{"formula": "Ag3AuSe2", "sg": "I4132, cubic", "xc": "DFT-r2SCAN", "average electron effective mass [mₑ]": 0.21}
{"formula": "Sr6BiSb2As", "sg": "P21/c", "xc": "r2SCAN+rVV10", "average electron effective mass [mₑ]": 0.20}
{"formula": "GaMoSbO6", "sg": "P42nm", "xc": "DFT-r2SCAN", "average electron effective mass [mₑ]": 8.00}
{"formula": "NaZnAsSe3", "sg": "P21/m, monoclinic", "xc": "r2SCAN+rVV10", "average electron effective mass [mₑ]": 0.29}
{"formula": "Ba11W4O23", "sg": "P1, triclinic", "xc": "DFT-r2SCAN", "average electron effective mass [mₑ]": 3.80}
{"formula": "GaOF", "sg": "Pmmn, orthorhombic", "xc": "r2SCAN+rVV10", "average electron effective mass [mₑ]": 0.38}
{"formula": "C14H10HgN6S2", "sg": "C2/c, monoclinic", "xc": "r2SCAN+rVV10", "average electron effective mass [mₑ]": 1.90}
{"formula": "Rb2Er2ZrS6", "sg": "C2/m, monoclinic", "xc": "r2SCAN+rVV10", "average electron effective mass [mₑ]": 0.77}
{"formula": "CdUBr6", "sg": "C2/m", "xc": "r2SCAN+rVV10", "average electron effective mass [mₑ]": 12.00}
{"formula": "NaClF6", "sg": "C2/m, monoclinic", "xc": "r2SCAN+rVV10", "average electron effective mass [mₑ]": 2.60}
{"formula": "C19H16AuClN2", "sg": "Cc, monoclinic", "xc": "r2SCAN+rVV10", "average electron effective mass [mₑ]": 6.20}
{"formula": "lammerite (copper(II) orthoarsenate)", "sg": "P21/c, monoclinic", "xc": "DFT-r2SCAN", "average electron effective mass [mₑ]": 16.00}
{"formula": "Li3Tb2SbS6", "sg": "C2/m, monoclinic", "xc": "DFT-r2SCAN", "average electron effective mass [mₑ]": 0.63}
{"formula": "Sn2Nb2O7 pyrochlore", "xc": "DFT-r2SCAN", "average electron effective mass [mₑ]": 1.10}
{"formula": "C2H4Cl2", "sg": "Pnma, orthorhombic", "xc": "r2SCAN+rVV10", "average electron effective mass [mₑ]": 2.70}
{"formula": "GdTmAg2Te4", "sg": "Cmm2", "xc": "r2SCAN+rVV10", "average electron effective mass [mₑ]": 0.69}
{"formula": "Ti2Co2BiSb", "sg": "Pm, monoclinic", "xc": "DFT-r2SCAN", "average electron effective mass [mₑ]": 2.00}
{"formula": "K3Al2(AsO4)3", "sg": "Pna21, orthorhombic", "xc": "DFT-r2SCAN", "average electron effective mass [mₑ]": 0.55}
{"formula": "FrPd2S3", "sg": "R-3m, rhombohedral", "xc": "r2SCAN+rVV10", "average electron effective mass [mₑ]": 0.53}
{"formula": "CsAcMnTe3", "sg": "P21/m, monoclinic", "xc": "r2SCAN+rVV10", "average electron effective mass [mₑ]": 1.40}
{"formula": "Na3BaSr2Sb2As", "sg": "Amm2, orthorhombic", "xc": "r2SCAN+rVV10", "average electron effective mass [mₑ]": 0.40}
{"formula": "Na3Al(PO4)2", "sg": "C2/m, monoclinic", "xc": "DFT-r2SCAN", "average electron effective mass [mₑ]": 0.50}
{"formula": "LiSeF5", "sg": "Cc, monoclinic", "xc": "DFT-r2SCAN", "average electron effective mass [mₑ]": 3.40}
{"formula": "RbLaHgSe3", "sg": "Cmcm, orthorhombic", "xc": "r2SCAN+rVV10", "average electron effective mass [mₑ]": 0.27}
{"formula": "C6H12N2O5S", "sg": "P-1, triclinic", "xc": "r2SCAN+rVV10", "average electron effective mass [mₑ]": 2.90}
{"formula": "Ag2MnF8", "sg": "C2/m, monoclinic", "xc": "r2SCAN+U", "average electron effective mass [mₑ]": 9.80}
{"formula": "C18H14N2", "sg": "P21, monoclinic", "xc": "r2SCAN+rVV10", "average electron effective mass [mₑ]": 9.80}
{"formula": "Cs2KWF6", "sg": "R-3m", "xc": "r2SCAN+U", "average electron effective mass [mₑ]": 0.49}
{"formula": "InSbTe3", "sg": "R3m, rhombohedral", "xc": "r2SCAN+rVV10", "average electron effective mass [mₑ]": 0.21}
{"formula": "C15H8Cl5NO", "sg": "P-1, triclinic", "xc": "r2SCAN+rVV10", "average electron effective mass [mₑ]": 6.00}
{"formula": "Ba3ScP3", "sg": "Pnma, orthorhombic", "xc": "r2SCAN+rVV10", "average electron effective mass [mₑ]": 1.20}
{"formula": "NiCo2O6", "sg": "C2/m, monoclinic", "xc": "r2SCAN+U+rVV10", "average electron effective mass [mₑ]": 5.70}